We ran mBEEF on MoGe (Cmcm) (on the lattice of MoSi) and found that its density of states within about 0.2 eV of the Fermi energy is 0.487 states/eV per atom and its ⟨vF⟩ is 3.742 10⁵ m/s. When Mg3ZnY2Si4 (Fmmm) is calculated with HSE12, the calculated band gap is 0.00 eV. We ran PET-OMat-S+D3(BJ) (machine-learned potential) on CsSnSb (R3m) (remark: without LO-TO splitting) and found that its highest Γ-point phonon frequency is 165 1/cm. We ran r2SCAN on Al3PSb2 (I-4m2, tetragonal) (-1.5% biaxial strain in the (001) plane) and found that its calculated band gap is 1.16 eV. We ran rVV10 on In3GaSe3S (Cm) (at 2 GPa) and found that its calculated band gap is 0.24 eV. When MoZr7 (P4/mmm, tetragonal) is calculated with HSE06, the calculated band gap is 0.00 eV. When Al2CoRu (Cmmm, orthorhombic) is calculated with vdW-DF2 (remark: doubtful: it includes the strain energy of another functional's geometry), the E_f is -0.56 eV per atom. We ran PET-OMAD-S (machine-learned potential) on CaRh4Sn4Sr (Cmmm, orthorhombic) (+1.5% uniaxial strain along [001]) and found that its minimum optical phonon frequency ω_min at the Γ point (imaginary modes negative) is 36.29 1/cm. When CGe2 (I-4m2, tetragonal) (on the lattice of Si2C) is calculated with PBEsol, the calculated band gap is 0.00 eV. We ran TASK on Ag2PbBr4 (C2/m) (+1.5% biaxial strain in the (010) plane, other dimensions held) and found that its calculated band gap is 3.80 eV. We ran PBEsol on TaV4 (I4/m, tetragonal) and found that its cell volume per atom is 14.0 A^3/atom. We ran r2SCAN on BaCa3Se4 (Pm-3m, cubic) and found that its K0 is 47 GPa. We ran r2SCAN on CsPbGaCl6 (P312) and found that its cell volume per atom is 35.4 A^3/atom. We ran LDA on RhPtAl2 (Cmmm) (on the lattice of RhNiAl2) and found that its density of states within about 0.2 eV of the Fermi energy is 0.491 states/eV per atom and its ⟨vF⟩ is 5.511 10⁵ m/s. When Hf2PTi2 (P-3m1, trigonal) is calculated with HSE06 (remark: without LO-TO splitting), the highest Γ-point phonon frequency is 395 1/cm. We ran SOGGA on Ti4Fe (I4/m) and found that its calculated band gap is 0.00 eV. We ran HSE06+D3(BJ) on ReMoS3Te (P3m1) (at 6 GPa) and found that its cell volume per atom is 16.6 A^3/atom. We ran MACE-MPA-0 (machine-learned potential) on AgIr2Sc3 (Cmmm, orthorhombic) and found that its K0 is 123 GPa. We ran optB86b-vdW on SnGe4Se4Te (R3m) and found that its cell volume per atom is 24.7 A^3/atom. We ran r2SCAN on La2NaO6Ta (P21/c, monoclinic) and found that its minimum optical phonon frequency ω_min at the Γ point (imaginary modes negative) is 62.59 1/cm, its relative permittivity εr (electronic contribution, averaged over directions) is 4.197 and its static refractive index n(0) averaged over directions is 2.049. We ran LDA on SeSn (P3m1, trigonal) (on the lattice of GeSe) (remark: doubtful: it relaxed to a cell whose proportions differ from the given one's by over 8%; without LO-TO splitting) and found that its highest Γ-point phonon frequency is 130 1/cm. When Ag3InSr2 (Cm, monoclinic) is calculated with r2SCAN, the minimum optical phonon frequency ω_min at the Γ point (imaginary modes negative) is 61.42 1/cm. We ran HSE06 on LiO6Pb2Sc (R3, rhombohedral) and found that its calculated minimum direct band gap is 2.281 eV. When TaMoS3Te (P3m1) (-2% biaxial strain in the (0001) plane) is calculated with rVV10 (remark: doubtful: two programs disagree under rVV10), the net magnetic moment μ is 0.00 μ_B/atom.